First-principles data

| Crystal | Space group | Case | Method | Remark | Result |
|---|---|---|---|---|---|
| Sc-doped wurtzite GaN with Sc on 41.7% of cation sites | - | (0001) film at 0% biaxial strain, one quasi-random Ga28Sc20N48 cell, single domain | r2SCAN | not checked against measurements | piezoelectric constant e33 1.86 C/m²; piezoelectric constant e31 -0.53 C/m²; piezoelectric constant e15 -0.22 C/m²; piezoelectric constant e31,f of a clamped film -1.67 C/m² |
| Se on S's site in free-standing monolayer WSSe (Janus 2H) | - | - | r2SCAN+rVV10 | not checked against measurements | formation energy when neutral (from solid Se and α-S) 0.40 eV |
| Ni(111) + 9.6 S/nm² (adsorbed on the bare surface) | - | reaction S(g) → S(surface), 0.62 nm² cell | RPBE//r2SCAN+rVV10 | r2SCAN+rVV10 missed its lab check; a rebuilt layer, which a real surface needn't reach; its electronic state is in doubt | mean reaction energy (from zero up to this coverage) -3.98 eV |
| K + Cd system (two neutral atoms in free space) | - | lowest electronic state found, relative to the separate atoms | scalar-relativistic LDA | not checked against measurements | interaction energy (2 Å apart) 4.197 eV; interaction energy (2.2 Å apart) 2.325 eV; interaction energy (2.4 Å apart) 1.207 eV; interaction energy (2.6 Å apart) 0.545 eV; interaction energy (2.8 Å apart) 0.157 eV; interaction energy (3 Å apart) -0.060 eV |
| splitting of CH3N(CH3)CH2CN(CH3)CH3* into CH3N(CH3)CH2C* + N(CH3)2* on the mixed aluminum/nickel-terminated NiAl(110) surface | - | - | harmonic transition-state theory on optB88-vdW//rev-vdW-DF2 | the same calculation in rev-vdW-DF2 missed its lab check on barriers | log10 of the forward rate constant in s⁻¹ (200 °C) 7.6; log10 of the forward rate constant in s⁻¹ (300 °C) 8.7; log10 of the forward rate constant in s⁻¹ (400 °C) 9.5; log10 of the backward rate constant in s⁻¹ (300 °C, per site at unit coverages) 5.0 |
| Ir(111) (clean surface) | - | surface Ir atom (bonded to H and 9 Ir, and to Al of the adsorbate; 0.1 Å above the adsorbate-free surface's top heavy atom; one of 3 alike) beside reacted AlH3(NMe3) (split into C3H9AlN (on Ir) and 3 × H (on Ir)), coverage 0.98 per nm² | RPBE ΔSCF on r2SCAN+rVV10 geometries | its lab check passed, but had no case like this; other products may be lower | core-level Ir 4f7/2 binding energy (from the Fermi level, calibrated to one measured line) 60.70 eV; core-level Ir 4f7/2 binding-energy shift (relative to the substrate's own line) -0.11 eV |
| gaseous Ti(C14H18Si2)(NEt2)2 (C14H18Si2 has SMILES C[Si]1(C)c2ccc[c-]2[Si](C)(C)c2ccc[c-]21) | - | from the crystal with space group P21/c, 4 formula units per primitive cell, hypothetical packing copied from the Zr analogue | r2SCAN on an unrelaxed geometry taken from a crystal | - | energy of the S = 1 state relative to the S = 0 state 157 kJ/mol |
| Si-doped tetragonal Hf0.5Zr0.5O2 (P42/nmc) with 6.25% of the cation sites substituted | - | clamped to the polar phase's (001) plane at -2% biaxial strain, in its own lowest orientation, one quasi-random Hf15Zr15Si2O64 cell | PBEsol | the same calculation in r2SCAN+rVV10 missed its lab check; the tetragonal cell is distorted, and is tetragonal only on average | mean static permittivity (at fixed strain) 25.5; static permittivity normal to the film (at fixed strain, with its fourfold axis along the film's normal) 20.9; lowest principal static permittivity (at fixed strain) 20.6; middle principal static permittivity (at fixed strain) 26.8; highest principal static permittivity (at fixed strain) 29.0 |
| gas-phase dissociative electron attachment e⁻ + ZnMe(SiH3) → Zn(SiH3)⁻ + CH3 | - | - | PBE0-D3(BJ)//ωB97X-D3(BJ) | not checked against measurements | thermochemical threshold energy at 0 K 1.66 eV |
| cleavage of hydrogen from surface-bound CH3CHCH, with CH3CCH and H both staying adsorbed, on Al3Ta(110) terminated by aluminum | - | - | harmonic transition-state theory on rev-vdW-DF2 | this method missed its lab check on barriers | log10 of the forward rate constant in s⁻¹ (200 °C) 2.3; log10 of the forward rate constant in s⁻¹ (300 °C) 4.0; log10 of the forward rate constant in s⁻¹ (400 °C) 5.2; log10 of the backward rate constant in s⁻¹ (300 °C, per site at unit coverages) 8.7 |
| bare W(110) | - | surface W atom (bonded to 2 H and 10 W; level with the adsorbate-free surface's top heavy atom) beside reacted PH3 (split into HP (on W) and 2 × H (on W)), coverage 0.88 per nm² | r2SCAN+rVV10 | other products may be lower | shortest bond length W-H 1.92 Å; longest bond length W-H 2.07 Å; shortest bond length W-W 2.68 Å; longest bond length W-W 3.22 Å |
| bare (110) face of Mo | - | one impact of a neutral 5 eV F atom, incident along the normal, aimed at a point 0.1 Å from the highest Mo atom, on a line that passes 0.10 Å from Mo at the top and 1.47 Å from Mo 2.1 Å below the top, slab at 0 K, depths below the host's highest atom, negative above it | r2SCAN molecular dynamics | the total energy wasn't well conserved; one trajectory, not a mean | kinetic energy of the slab (at 75.1 fs) 1.15 eV |
| amorphous InGaZnO4 | - | O atom (bonded to 1 In, 1 Ga and 1 Zn; 3.60 Å from the defect) at an O vacancy holding one H (charge +1; as H on metal; the missing O was bonded to 1 In, 1 Ga and 1 Zn; nearest metals Zn at 1.9 Å, Ga at 2.0 Å, In at 2.2 Å, Ga at 2.6 Å and Ga at 2.9 Å) | LAK on r2SCAN geometries | such values missed their lab check; a learned potential made the glass | quadrupole coupling C_Q of ¹⁷O 3.71 MHz |
| zinc-blende AlP | - | silicon at an interstitial site (Si_i), charge +2, no free-carrier scattering, 1e20 defects/cm³ | r2SCAN + T-matrix and Boltzmann transport | this method missed its lab check on dopants that give free carriers; the defect's scattering is probably a little low; rough, as an atom is too loosely held to be harmonic | lattice thermal conductivity at 300 K (with only the defect's force-constant change, as if it had no mass) 35.8 W/(m K) |
| a single Ru adatom on Si(100)-(2×1), with one OH and one H on each dimer, and every OH on the same side of the row | - | including any reaction with the surface | r2SCAN+rVV10 | this method missed its lab check; an atom lies within the surface; it reacts with the surface, and a lower structure may well be missing | binding energy against the free atom (positive if bound) 5.02 eV |
| Ta at the Σ3 (112)[1-10] symmetric tilt grain boundary in fcc Cu | - | one solute atom per 0.63 nm² | r2SCAN | only its sign was checked against measurements | Rice-Wang change in the work of separation per solute atom (negative if embrittling) (solute at its most stable site on either fracture surface) 0.16 eV; change in the work of separation per area (solute at its most stable site on either fracture surface) 0.04 J/m² |
| splitting of surface-bound BOC(CH3)(CHC(CH3)(O)) into surface-bound acac and one B adatom on the (0001) face of Co | - | acac: acetylacetonate | RPBE//rev-vdW-DF2 | not checked against measurements | reaction energy (each species adsorbed separately) 0.89 eV |
| (0001)-oriented wurtzite Al0.67Sc0.33N between short-circuited titanium-terminated TiN(111) electrodes | - | 8 cation planes thick, ordered alloy with zigzag chains of the rarer cation, rock-salt TiN strained to fit the film, single domain, with 1/3 N added for each outermost cation at its top interface, at the top electrode | TASK on r2SCAN+rVV10 geometries | the same calculation in r2SCAN+rVV10 missed its lab check; the electrode is strained by up to 5.6%; an interface reacted; carriers spilled into the film in r2SCAN+rVV10, so barriers and fields reflect a pinned band edge, not the interface; includes any change in the interface's bonding | change in the electron barrier on polarization switching (pointing away from the electrode minus toward it) -2.24 eV |
| NH2⁺ formation by elimination of neutral SeCl from gas-phase SeCl(NH2)⁺ | - | - | ωB97M-V//ωB97X-D3(BJ) | not checked against measurements | dissociation energy at 0 K 4.98 eV |
| alpha-quartz SiO2 | P3221 | P on O's site, charge 0, spin 1/2, about C1 symmetry | DD-PBE0 on HSE06 geometries | - | net spin on all the O atoms 0.15 electrons; net spin on all the P atoms 0.80 electrons; net spin on all the Si atoms 0.04 electrons |
| gaseous CuCp | - | name: (cyclopentadienyl)copper | ωB97X-D3(BJ) | - | Hirshfeld charge on the Cu atom 0.46 e; Hirshfeld charge on the cyclopentadienyl ligand -0.46 e |
| α-Al2O3 | R-3c | interstitial W, in its lowest form at each charge | HSE06 | the supercell may bias an open shell's anisotropy; not checked against measurements | change in formation energy at a hydrostatic volume change of -1.5% (charge +2, Fermi level at the valence band top) 517 meV; change in formation energy at a hydrostatic volume change of +1.5% (charge +2, Fermi level at the valence band top) -506 meV; change in formation energy at -2% biaxial strain in the (001) plane (charge +2, Fermi level at the valence band top) 1105 meV; change in formation energy at +2% biaxial strain in the (001) plane (charge +2, Fermi level at the valence band top) -624 meV; change in formation energy at -1% strain under uniaxial stress along [100] in the most favourable orientation (charge +2, Fermi level at the valence band top) 190 meV; change in formation energy at +1% strain under uniaxial stress along [100] in the most favourable orientation (charge +2, Fermi level at the valence band top) -117 meV |
| 4H-SiC(0001) surface with one OH bonded to each topmost Si atom | - | B atom (bonded to 3 F, and to O of the surface) of intact adsorbed BF3, coverage 1.02 per nm² | HSE06 ΔSCF on r2SCAN+rVV10 geometries | its lab check passed, but had no case like this; an idealized termination | core-level B 1s binding energy (from the vacuum level of the adsorbate-free surface, calibrated to one measured line) 199.32 eV |
| gaseous Ge(O)H2 | - | name: dihydridooxogermanium | binary-encounter-Bethe (BEB) theory on Hartree-Fock orbitals with an ωB97M-V threshold | not checked against measurements | total electron-impact ionization cross section at 100 eV 5.79 Å²; total electron-impact ionization cross section at 200 eV 4.57 Å²; total electron-impact ionization cross section at 500 eV 2.67 Å²; total electron-impact ionization cross section at 1000 eV 1.62 Å² |